WS2, doped with 10^20.5 cm⁻³ Ta, grown at 1100 °C with anion share 0.6 | HSE06 defect energies in mass action | log10 of the hole concentration in cm⁻³: 20.50 | log10 of the solubility limit in cm⁻³: 20.75 | supersaturation of the dopant: -0.180 eV
SnS doped to 10^20.15 cm⁻³ with sodium and grown at 400 °C with the anion chemical potential a fraction 0.9 of the way from the anion-poor to the anion-rich limit | VASP (PBEsol with hybrid band edges) | log10 of the hole concentration in cm⁻³: 20.15 | acceptor level measured from the valence-band edge: 0.00140 eV | log10 of the solubility limit in cm⁻³: 19.97 | supersaturation of the dopant: 0.0659 eV
GaAs doped to 10^17.6 cm⁻³ with magnesium, grown at 720 °C in 10^−1 bar of hydrogen with the anion chemical potential a fraction 1 of the way from the anion-poor to the anion-rich limit, and subsequently annealed at 550 °C | VASP (PBEsol with hybrid band edges) | log10 of the hole concentration in cm⁻³: 17.49 | acceptor level measured from the valence-band edge: 0.0203 eV | log10 of the number of compensating elementary charges per cm³: 16.71 | supersaturation of the dopant: -0.419 eV
4H polytype of SiC containing 10^18.8 Al dopant atoms/cm³ after growth at 1700 °C in a 10^−1 bar hydrogen ambient with anion share 0.9 | VASP (PBEsol with hybrid band edges) (remark: hydrogen from H2 or its compound with the anion, whichever gives it the lower chemical potential) | log10 of the hole concentration in cm⁻³: 16.47 | log10 of the number of compensating elementary charges per cm³: 15.06 | log10 of the solubility limit in cm⁻³: 19.62 | supersaturation of the dopant: -0.565 eV
WSe2 doped to 10^20.52 cm⁻³ with tantalum and grown at 1100 °C with the anion chemical potential a fraction 0.8 of the way from the anion-poor to the anion-rich limit | VASP (PBEsol with hybrid band edges) | log10 of the hole concentration in cm⁻³: 20.52 | acceptor level measured from the valence-band edge: 0.158 eV | supersaturation of the dopant: -0.0948 eV
gallium-doped silicon grown at 1200 °C with a dopant concentration of 10^17 cm⁻³ | VASP (PBEsol) | log10 of the hole concentration in cm⁻³: 16.99 | supersaturation of the dopant: -1.27 eV
magnesium-doped GaP containing 45 mol% InP, with a dopant concentration of 10^18.85 cm⁻³, after growth in 10^−1 bar of hydrogen at 1000 °C and anion share 0.5 followed by annealing at 475 °C | Our DFT code (r²SCAN) | log10 of the hole concentration in cm⁻³: 18.85 | log10 of the number of compensating elementary charges per cm³: 14.61 | supersaturation of the dopant: -0.246 eV
MgTe, doped with 10^19.9 cm⁻³ As, grown at 1000 °C with anion share 0.3 | VASP (PBEsol) | log10 of the hole concentration in cm⁻³: 18.41 | log10 of the solubility limit in cm⁻³: 18.63 | supersaturation of the dopant: 0.548 eV
MoS2 doped to 10^20.7 cm⁻³ with niobium and grown at 650 °C with the anion chemical potential a fraction 0.3 of the way from the anion-poor to the anion-rich limit | VASP (PBEsol) | log10 of the hole concentration in cm⁻³: 20.70 | acceptor level measured from the valence-band edge: 0.0980 eV | supersaturation of the dopant: 0.253 eV
GaAs, doped with 10^16.4 cm⁻³ Be, grown at 500 °C with anion share 0.8 and 10^−1 bar of hydrogen, annealed at 400 °C | Our DFT code (r²SCAN) | log10 of the hole concentration in cm⁻³: 16.39 | supersaturation of the dopant: -1.01 eV
AlAs–GaAs alloy (45% GaAs) doped with Be to 10^19.55 cm⁻³ and grown at 900 °C at anion share 0.7 | VASP (PBEsol with hybrid band edges) | log10 of the hole concentration in cm⁻³: 19.44 | supersaturation of the dopant: -0.132 eV
magnesium-doped GaAs containing 20 mol% GaP, with a dopant concentration of 10^18.9 cm⁻³, after growth in 10^−2 bar of hydrogen at 1000 °C and anion share 0.8 followed by annealing at 500 °C | Our DFT code (r²SCAN) | log10 of the hole concentration in cm⁻³: 18.90 | log10 of the solubility limit in cm⁻³: 19.88 | supersaturation of the dopant: -0.469 eV